Calculated properties

crystal & symmetry & observed & functional & result \\
\hline
YScNb$_{3}$C$_{4}$ & Cm, No. 8 & - & r²SCAN & density 6.258 g/cm³; mean distance to the nearest neighbour 2.192 Å; lattice constant a 10.66 Å; lattice constant b 3.209 Å; lattice constant c 8.092 Å; β of the conventional cell 118.0 ° \\
BaSr$_{4}$Ca & Amm2, No. 38 & - & GGA-PBEsol & density 2.860 g/cm³; mean distance to the nearest neighbour 4.115 Å; lattice constant a 6.837 Å; lattice constant b 12.47 Å; lattice constant c 7.192 Å; mean distance from Ba to its 12 nearest neighbours 4.170 Å \\
A15 V$_{3}$Pt & - & a = 4.814 Å (A15) & r²SCAN & density 10.56 g/cm³; mean distance to the nearest neighbour 2.462 Å; lattice constant a 4.783 Å; mean distance from V to its 14 nearest neighbours 2.779 Å \\
ZnCd$_{2}$In$_{3}$P$_{3}$Se$_{3}$ & Cm, No. 8 & - & GGA-PBEsol & density 5.180 g/cm³; mean distance to the nearest neighbour 2.479 Å; lattice constant a 7.223 Å; lattice constant b 12.52 Å; lattice constant c 7.248 Å; β of the conventional cell 109.4 ° \\
In$_{2}$Al$_{2}$Ga$_{2}$Te$_{5}$Se & Cm, No. 8 & - & HSE06+D3 & density 4.932 g/cm³; mean distance to the nearest neighbour 2.613 Å; lattice constant a 18.00 Å; lattice constant b 4.106 Å; lattice constant c 10.73 Å; β of the conventional cell 104.6 ° \\
Zn$_{2}$In$_{4}$SeS$_{7}$ & Pm, No. 6 & - & rev-vdW-DF2 & density 4.498 g/cm³; mean distance to the nearest neighbour 2.467 Å; lattice constant a 6.772 Å; lattice constant b 3.911 Å; lattice constant c 12.65 Å; β of the conventional cell 100.3 ° \\
La$_{2}$Si$_{2}$O$_{7}$ & C2/m, No. 12 & La2Si2O7 (type G (pseudo-orthorhombic, P21/n), P21/c): density 4.71 g/cm³ (powder, X-ray density) & r²SCAN & density 4.587 g/cm³; mean distance to the nearest neighbour 1.772 Å; lattice constant a 7.262 Å; lattice constant b 9.486 Å; lattice constant c 4.772 Å; β of the conventional cell 100.8 ° \\
Zr6MoWN12 & Cm & - & HSE & density 6.695 g/cm³; mean distance to the nearest neighbour 1.973 Å; lattice constant a 10.90 Å; lattice constant b 8.553 Å; lattice constant c 5.296 Å; β of the conventional cell 90.14 ° \\
Al$_{2}$Si$_{2}$TeSe & P2/m, No. 10 & - & r²SCAN+rVV10 & density 3.457 g/cm³; mean distance to the nearest neighbour 2.447 Å; lattice constant a 6.734 Å; lattice constant b 3.903 Å; lattice constant c 11.84 Å; β of the conventional cell 102.1 ° \\
MgCdHgZnS$_{4}$ & I$\bar{4}$, No. 82 & - & GGA-PBEsol & density 4.826 g/cm³; mean distance to the nearest neighbour 2.393 Å; lattice constant a 5.687 Å; lattice constant c 11.30 Å; mean distance from Mg to its 4 nearest neighbours 2.440 Å; mean distance from Cd to its 4 nearest neighbours 2.521 Å \\
K$_{4}$InGa$_{3}$S$_{8}$ & P1, No. 1 & - & r²SCAN & density 2.900 g/cm³; mean distance to the nearest neighbour 2.496 Å; lattice constant a 6.409 Å; lattice constant b 6.432 Å; lattice constant c 10.24 Å; mean distance from In to its 4 nearest neighbours 2.469 Å \\
Pd$_{4}$Mg$_{3}$Al & Im$\bar{3}$m, No. 229 & - & r²SCAN & density 7.183 g/cm³; mean distance to the nearest neighbour 2.702 Å; lattice constant a 6.240 Å; mean distance from Al to its 8 nearest neighbours 2.702 Å; mean distance from Mg to its 8 nearest neighbours 2.702 Å \\